Simulation summary

Within hybrid DFT (HSE06), GeNb5 (space group #65) is found to have a density of states within about 0.4 eV of the Fermi level of 0.640 states/eV per atom.
Within DFT (PBEsol), the V_Rh⁰ defect (next to 8 Pt and 4 Rh) in Pt5Rh3 (space group #5) (cell size N_atoms = 32) is found to have a density of states within about 0.4 eV of the Fermi level of 1.508 states/eV per atom.
Within HISS, the As_S defect (next to 2 Mo and 1 V) in a sheet of MoS4V (1 in every 24 substituted) is found to have a density of states within about 0.4 eV of the Fermi level of 0.209 states/eV per atom.
Within r2SCAN+SOC, a neutral Sb-on-Pd antisite (5-fold site) in Sr2CaPd3Sb4 (space group P-4m2) (30-atom cell) is found to have a density of states within about 0.4 eV of the Fermi level of 0.404 states/eV per atom.
Within MS-PBEl, the V_Rh⁰ defect in AsLaPdRhSb (space group #129) (cell size N_atoms = 30) is found to have a density of states within about 0.4 eV of the Fermi level of 0.423 states/eV per atom.
Within r2SCAN+SOC, AgCu3P4Sr2 (space group #115) is found to have a density of states within about 0.4 eV of the Fermi level of 0.338 states/eV per atom.
Within DFT (r2SCAN), the Ga_In defect in InRu3Y4 (space group #123) (1 in every 4 substituted) is found to have a density of states within about 0.4 eV of the Fermi level of 0.526 states/eV per atom.
Within hybrid DFT (HSE06), the V_Sc⁰ defect (next to 4 In and 8 Sc) in InSc6Zn (space group #123) (cell size N_atoms = 32) is found to have a density of states within about 0.4 eV of the Fermi level of 0.983 states/eV per atom.
The Si_Mn defect in Al12Mn (space group #204) (1 in every 4 substituted) was studied in DFT (PBEsol), where its density of states within about 0.4 eV of the Fermi level equals 0.399 states/eV per atom.
IrSi3U (space group #107) was studied in hybrid DFT (HSE06), where its density of states within about 0.4 eV of the Fermi level equals 0.337 states/eV per atom, its spin polarisation near the Fermi level equals 20.48 % and its largest spin moment on one atom equals 2.151 μB.
Within DFT (r2SCAN), the Ge_Si defect in AlSi2Ta5 (space group #140) (25% Ge-doped) is found to have a density of states within about 0.4 eV of the Fermi level of 0.261 states/eV per atom.
Within hybrid DFT (HSE06), Sc2TiInO (space group P4/mmm) is found to have a density of states within about 0.4 eV of the Fermi level of 0.494 states/eV per atom, a spin polarisation near the Fermi level of 0.84 % and a largest spin moment on one atom of 0.898 μB.